Computed values

| Crystal | Symmetry | System | Functional | Remark | Result |
|---|---|---|---|---|---|
| ordered Hf<sub>0.5</sub>Zr<sub>0.5</sub>O<sub>2</sub> | P-1 | P atom occupying a Hf lattice site, ordered compound, μ<sub>i</sub> set to the pure elements | HSE06 | a hybrid suits this metal reservoir poorly; not checked against measurements | midgap formation energy 6.28 eV; q minimizing the formation energy E<sub>f</sub>(q) at E<sub>F</sub> = E<sub>g</sub>/2 above the VBM 1 e; defect formation energy of the +1 charge state for E<sub>F</sub> at the valence band edge 3.55 eV; defect formation energy of the -1 charge state for E<sub>F</sub> at the valence band edge 10.11 eV |
| CuAu-I Ga<sub>0.5</sub>Al<sub>0.5</sub>As | - | W in an interstitial position, ordered compound, μ<sub>i</sub> set to the pure elements | rev-vdW-DF2 with HSE06 band edges | a lower state may be missing; not checked against measurements | midgap formation energy 4.52 eV; q minimizing the formation energy E<sub>f</sub>(q) at E<sub>F</sub> = E<sub>g</sub>/2 above the VBM 0.00 e |
| wurtzite AlN | - | Cl in an interstitial position, atoms exchanged with reservoirs of the pure elements | HSE06 | a lower state may be missing; not converged with the cell's size; not checked against measurements | midgap formation energy 7.08 eV; q minimizing the formation energy E<sub>f</sub>(q) at E<sub>F</sub> = E<sub>g</sub>/2 above the VBM 1 e; defect formation energy of the +1 charge state for E<sub>F</sub> at the valence band edge 4.28 eV; defect formation energy of the -1 charge state for E<sub>F</sub> at the valence band edge 10.44 eV |
| ordered In<sub>0.125</sub>Al<sub>0.875</sub>N | Cm | B atom occupying a N lattice site, atomically ordered alloy, substitution at the 2a Wyckoff site, 4 neighbouring Al atoms, average site–Al distance 1.94 Å, atoms exchanged with the pure elements | HSE06 | not checked against measurements | midgap formation energy 6.53 eV; q minimizing the formation energy E<sub>f</sub>(q) at E<sub>F</sub> = E<sub>g</sub>/2 above the VBM 0.00 e; defect formation energy of the +4 charge state for E<sub>F</sub> at the valence band edge 0.59 eV; defect formation energy of the +1 charge state for E<sub>F</sub> at the valence band edge 4.72 eV; defect formation energy of the 0 charge state for E<sub>F</sub> at the valence band edge 6.53 eV; defect formation energy of the -1 charge state for E<sub>F</sub> at the valence band edge 9.10 eV |
| YAG (Y3Al5O12) | Ia-3d | Er on Y's site, with the pure elements as reservoirs | rev-vdW-DF2 with HSE06 band edges | the guest's 4f shell is frozen; not checked against measurements | midgap formation energy 0.16 eV; q minimizing the formation energy E<sub>f</sub>(q) at E<sub>F</sub> = E<sub>g</sub>/2 above the VBM 0.00 e |
| B4 ZnO | - | Si in an interstitial position, atoms exchanged with reservoirs of the pure elements | HSE06 | a lower state may be missing; not checked against measurements | midgap formation energy -1.58 eV; q minimizing the formation energy E<sub>f</sub>(q) at E<sub>F</sub> = E<sub>g</sub>/2 above the VBM 4 e; defect formation energy of the +4 charge state for E<sub>F</sub> at the valence band edge -6.67 eV |
| rhombohedral BaTiO<sub>3</sub> | - | Cl in an interstitial position, atoms exchanged with reservoirs of the pure elements | r²SCAN with HSE06 band edges | a lower state may be missing; the guest may have taken a host atom's site; not checked against measurements | midgap formation energy 3.64 eV; q minimizing the formation energy E<sub>f</sub>(q) at E<sub>F</sub> = E<sub>g</sub>/2 above the VBM 1 e |
| ZB InP | - | Co in an interstitial position, atoms exchanged with reservoirs of the pure elements | r²SCAN+rVV10 with HSE06 band edges | a lower state may be missing; not checked against measurements | midgap formation energy 1.61 eV; q minimizing the formation energy E<sub>f</sub>(q) at E<sub>F</sub> = E<sub>g</sub>/2 above the VBM 1 e |
| ferroelectric LiNbO3 | R3c | interstitial Si, with the pure elements as reservoirs | HSE06 | a lower state may be missing; the guest may have taken a host atom's site; not checked against measurements | midgap formation energy -4.75 eV; q minimizing the formation energy E<sub>f</sub>(q) at E<sub>F</sub> = E<sub>g</sub>/2 above the VBM 4 e; defect formation energy of the +4 charge state for E<sub>F</sub> at the valence band edge -15.21 eV |
| cubic Sc<sub>2</sub>O<sub>3</sub> | - | F atom occupying an O lattice site, atoms exchanged with reservoirs of the pure elements | rev-vdW-DF2 with HSE06 band edges | not checked against measurements | midgap formation energy -0.69 eV; q minimizing the formation energy E<sub>f</sub>(q) at E<sub>F</sub> = E<sub>g</sub>/2 above the VBM 1 e |
| WO3 | P21/c | interstitial Si, with the pure elements as reservoirs | r²SCAN with HSE06 band edges | a lower state may be missing; not checked against measurements | midgap formation energy -6.61 eV; q minimizing the formation energy E<sub>f</sub>(q) at E<sub>F</sub> = E<sub>g</sub>/2 above the VBM 4 e |
| tetragonal ZrO<sub>2</sub> | - | Sc atom occupying a Zr lattice site, atoms exchanged with reservoirs of the pure elements | HSE06 | a hybrid suits this metal reservoir poorly; not checked against measurements | midgap formation energy 0.90 eV; q minimizing the formation energy E<sub>f</sub>(q) at E<sub>F</sub> = E<sub>g</sub>/2 above the VBM -1 e; defect formation energy of the +1 charge state for E<sub>F</sub> at the valence band edge 0.68 eV; defect formation energy of the -1 charge state for E<sub>F</sub> at the valence band edge 3.76 eV |
| anatase TiO<sub>2</sub> | - | P in an interstitial position, atoms exchanged with reservoirs of the pure elements | HSE06 | a lower state may be missing; an unsure finite-size correction; not checked against measurements | midgap formation energy -6.88 eV; q minimizing the formation energy E<sub>f</sub>(q) at E<sub>F</sub> = E<sub>g</sub>/2 above the VBM 5 e; defect formation energy of the +5 charge state for E<sub>F</sub> at the valence band edge -16.09 eV |
| tetragonal rutile SnO<sub>2</sub> | - | B in an interstitial position, atoms exchanged with reservoirs of the pure elements | rev-vdW-DF2 with HSE06 band edges | a lower state may be missing; an unsure finite-size correction; not checked against measurements | midgap formation energy -3.98 eV; q minimizing the formation energy E<sub>f</sub>(q) at E<sub>F</sub> = E<sub>g</sub>/2 above the VBM 3 e |
| tetragonal HfO<sub>2</sub> | - | N atom occupying an O lattice site, atoms exchanged with reservoirs of the pure elements | HSE06 | not checked against measurements | midgap formation energy 4.26 eV; q minimizing the formation energy E<sub>f</sub>(q) at E<sub>F</sub> = E<sub>g</sub>/2 above the VBM -1 e; defect formation energy of the +4 charge state for E<sub>F</sub> at the valence band edge -3.44 eV; defect formation energy of the +3 charge state for E<sub>F</sub> at the valence band edge -1.48 eV; defect formation energy of the +1 charge state for E<sub>F</sub> at the valence band edge 2.70 eV; defect formation energy of the -1 charge state for E<sub>F</sub> at the valence band edge 7.42 eV |
| w-InN | - | Mg in an interstitial position, atoms exchanged with reservoirs of the pure elements | r²SCAN with HSE06 band edges | an unsure finite-size correction; a lower state may be missing; not checked against measurements | midgap formation energy -1.17 eV; q minimizing the formation energy E<sub>f</sub>(q) at E<sub>F</sub> = E<sub>g</sub>/2 above the VBM 2 e |
| rhombohedral Sb2Te3 | R-3m | Zr on Sb's site, with the pure elements as reservoirs | r²SCAN+rVV10 with HSE06 band edges | an unsure finite-size correction; not checked against measurements | midgap formation energy -2.23 eV; q minimizing the formation energy E<sub>f</sub>(q) at E<sub>F</sub> = E<sub>g</sub>/2 above the VBM 1 e |
| As<sub>2</sub>Se<sub>3</sub> | C2/m | Sn atom occupying a Se lattice site, 4i site, CN = 3 (As), d<sub>avg</sub> = 2.64 Å, each μ equal to that of the pure element | r²SCAN+rVV10 with HSE06 band edges | not checked against measurements | midgap formation energy 1.11 eV; q minimizing the formation energy E<sub>f</sub>(q) at E<sub>F</sub> = E<sub>g</sub>/2 above the VBM 0.00 e |
| wurtzite CdS | - | P atom occupying a Cd lattice site, atoms exchanged with reservoirs of the pure elements | r²SCAN+rVV10 with HSE06 band edges | not checked against measurements | midgap formation energy 2.93 eV; q minimizing the formation energy E<sub>f</sub>(q) at E<sub>F</sub> = E<sub>g</sub>/2 above the VBM 1 e |
| sellaite (MgF<sub>2</sub>) | - | Ga atom occupying a Mg lattice site, atoms exchanged with reservoirs of the pure elements | r²SCAN with HSE06 band edges | not checked against measurements | midgap formation energy 3.34 eV; q minimizing the formation energy E<sub>f</sub>(q) at E<sub>F</sub> = E<sub>g</sub>/2 above the VBM 1 e |
| B<sub>4</sub>C | Cm | W in an interstitial position, atoms exchanged with reservoirs of the pure elements | HSE06 | a lower state may be missing; a hybrid suits this metal reservoir poorly; not checked against measurements | midgap formation energy 7.87 eV; q minimizing the formation energy E<sub>f</sub>(q) at E<sub>F</sub> = E<sub>g</sub>/2 above the VBM 0.00 e; defect formation energy of the +2 charge state for E<sub>F</sub> at the valence band edge 4.77 eV; defect formation energy of the +1 charge state for E<sub>F</sub> at the valence band edge 6.30 eV; defect formation energy of the 0 charge state for E<sub>F</sub> at the valence band edge 7.87 eV; defect formation energy of the -1 charge state for E<sub>F</sub> at the valence band edge 10.51 eV |
| C-type Y<sub>2</sub>O<sub>3</sub> | - | Ru atom occupying an Y lattice site, substitutional 8a site bonded to 6 O, mean bond length at the site 2.28 Å, atoms exchanged with the pure elemental phases | HSE06 | a hybrid suits this metal reservoir poorly; not checked against measurements | midgap formation energy 7.91 eV; q minimizing the formation energy E<sub>f</sub>(q) at E<sub>F</sub> = E<sub>g</sub>/2 above the VBM 1 e; defect formation energy of the +2 charge state for E<sub>F</sub> at the valence band edge 3.24 eV; defect formation energy of the +1 charge state for E<sub>F</sub> at the valence band edge 5.08 eV; defect formation energy of the 0 charge state for E<sub>F</sub> at the valence band edge 7.96 eV; defect formation energy of the -1 charge state for E<sub>F</sub> at the valence band edge 11.79 eV |
| cubic perovskite SrTiO<sub>3</sub> | - | Zn in an interstitial position, atoms exchanged with reservoirs of the pure elements | HSE06 | a lower state may be missing; not checked against measurements | midgap formation energy 1.86 eV; q minimizing the formation energy E<sub>f</sub>(q) at E<sub>F</sub> = E<sub>g</sub>/2 above the VBM 2 e; defect formation energy of the +2 charge state for E<sub>F</sub> at the valence band edge -1.47 eV |
| ZnInGaO<sub>4</sub> | R3m | Re atom occupying an In lattice site, atoms exchanged with reservoirs of the pure elements | r²SCAN with HSE06 band edges | not checked against measurements | midgap formation energy 0.64 eV; q minimizing the formation energy E<sub>f</sub>(q) at E<sub>F</sub> = E<sub>g</sub>/2 above the VBM 1 e |
| ordered In<sub>0.75</sub>Al<sub>0.25</sub>As | P-43m | Cu atom occupying an Al lattice site, ordered compound, μ<sub>i</sub> set to the pure elements | HSE06 | not checked against measurements | midgap formation energy 2.44 eV; q minimizing the formation energy E<sub>f</sub>(q) at E<sub>F</sub> = E<sub>g</sub>/2 above the VBM -1 e; defect formation energy of the 0 charge state for E<sub>F</sub> at the valence band edge 2.69 eV; defect formation energy of the -1 charge state for E<sub>F</sub> at the valence band edge 2.95 eV; defect formation energy of the -2 charge state for E<sub>F</sub> at the valence band edge 3.59 eV |
| hexagonal BN | - | Co in an interstitial position, atoms exchanged with reservoirs of the pure elements | HSE06 | a lower state may be missing; a hybrid suits this metal reservoir poorly; not checked against measurements | midgap formation energy 2.20 eV; q minimizing the formation energy E<sub>f</sub>(q) at E<sub>F</sub> = E<sub>g</sub>/2 above the VBM 1 e; defect formation energy of the +2 charge state for E<sub>F</sub> at the valence band edge -0.78 eV; defect formation energy of the +1 charge state for E<sub>F</sub> at the valence band edge -0.55 eV; defect formation energy of the 0 charge state for E<sub>F</sub> at the valence band edge 3.76 eV; defect formation energy of the -1 charge state for E<sub>F</sub> at the valence band edge 8.58 eV |
| alpha-Ga2O3 | R-3c | interstitial Zn, with the pure elements as reservoirs | HSE06 | a lower state may be missing; not checked against measurements | midgap formation energy 0.74 eV; q minimizing the formation energy E<sub>f</sub>(q) at E<sub>F</sub> = E<sub>g</sub>/2 above the VBM 2 e; defect formation energy of the +2 charge state for E<sub>F</sub> at the valence band edge -3.89 eV |
| c-Si | - | substitutional vanadium atom, atoms exchanged with reservoirs of the pure elements | HSE06 | a hybrid suits this metal reservoir poorly; not checked against measurements | midgap formation energy 2.09 eV; q minimizing the formation energy E<sub>f</sub>(q) at E<sub>F</sub> = E<sub>g</sub>/2 above the VBM -1 e; defect formation energy of the -1 charge state for E<sub>F</sub> at the valence band edge 2.66 eV |
| alpha-TeO2 | P41212 | interstitial Cu, with the pure elements as reservoirs | HSE06 | a lower state may be missing; not checked against measurements | midgap formation energy 1.25 eV; q minimizing the formation energy E<sub>f</sub>(q) at E<sub>F</sub> = E<sub>g</sub>/2 above the VBM 1 e; defect formation energy of the +2 charge state for E<sub>F</sub> at the valence band edge -2.42 eV; defect formation energy of the +1 charge state for E<sub>F</sub> at the valence band edge -0.85 eV; defect formation energy of the -1 charge state for E<sub>F</sub> at the valence band edge 4.88 eV |
| Cu<sub>2</sub>O | Pn-3m | Y atom occupying a Cu lattice site, atoms exchanged with reservoirs of the pure elements | r²SCAN with HSE06 band edges | not converged with the cell's size; not checked against measurements | midgap formation energy -3.33 eV; q minimizing the formation energy E<sub>f</sub>(q) at E<sub>F</sub> = E<sub>g</sub>/2 above the VBM 2 e |
| rhombohedral MoS<sub>2</sub> | - | P atom occupying a S lattice site, substitutional 3a site bonded to 3 Mo, mean bond length at the site 2.40 Å, atoms exchanged with the pure elemental phases | r²SCAN+rVV10 with HSE06 band edges | not checked against measurements | midgap formation energy 1.25 eV; q minimizing the formation energy E<sub>f</sub>(q) at E<sub>F</sub> = E<sub>g</sub>/2 above the VBM -1 e |
| Ta<sub>3</sub>N<sub>5</sub> | Cmcm | Co in an interstitial position, atoms exchanged with reservoirs of the pure elements | HSE06 | a lower state may be missing; a hybrid suits this metal reservoir poorly; not checked against measurements | midgap formation energy -0.99 eV; q minimizing the formation energy E<sub>f</sub>(q) at E<sub>F</sub> = E<sub>g</sub>/2 above the VBM 2 e; defect formation energy of the +2 charge state for E<sub>F</sub> at the valence band edge -3.26 eV; defect formation energy of the +1 charge state for E<sub>F</sub> at the valence band edge -1.59 eV |